We ran r2SCAN meta-GGA on Fe13Ir3 (P4/mmm) and found that its rigidity modulus is 93 GPa and its Young's modulus is 242 GPa.